First-principles data

| crystal | space group | case | functional | remark | result |
|---|---|---|---|---|---|
| TaNb2N3 | Amm2 | W substituting for Ta, 1 in 5 | r2SCAN meta-GGA | - | substitutional energy 1.76 eV |
| NbNiAl₂ | No. 119 | - | MACE-MPA-0 (machine-learned potential) | - | V/N 14.9 A^3/atom |
| W2MoS4Se2 | - | sheet | GGA-PBE | doubtful | valence band maximum below the vacuum level 5.81 eV |
| Ba₂ZrSnO₆ | No. 225 | - | GGA-PBEsol | - | θD from the mean sound velocity 512.5 K |
| Fe₂PtPd(110) slab | No. 47 | 8.7 Å film | GGA-PBEsol | - | net spin moment 1.67 μB/atom |
| rutile titanium(IV) oxide | No. 136 | neutral Va_{O}, under -1% of biaxial strain in the (001) plane, 48-atom cell | r2SCAN meta-GGA | doubtful: the moment doesn't fit the electron count, so bands are partly filled on this k-mesh | total magnetization of the cell 1.894 Bohr magnetons; largest local magnetic moment (spin contribution) 0.223 Bohr magnetons |
| Ti₂HfCN₂ | No. 139 | Se_{C}, 1 in 5 | GGA-PBEsol | - | DOS within ~0.4 eV of EF 0.375 states/eV per atom |
| GeSi₅(100) slab | No. 119 | 5.8 Å film, hydrogen-capped | r2SCAN meta-GGA | - | calculated band gap 1.70 eV |
| CaAg | - | (001) film, about 14 Å thick, with Ga for the outermost Ag | GGA-PBEsol | - | calculated band gap 0.00 eV |
| HfTiGe2Si2 | F222 | (110) surface, 6.5 Å film | PET-OMat-S (machine-learned potential) | - | E_surf 1.42 J/m^2 |
| Sb4S3SeTe2 | - | Pb substituting for Sb (site 3 of 4) in a sheet, 1 in 16 | GGA-PBEsol | doubtful | work function φ 5.29 eV |
| EuGe2-type barium silicide | - | - | RPBE | - | DOS within ~0.2 eV of EF 0.339 states/eV per atom; avg. Fermi velocity vF 5.541 10⁵ m/s |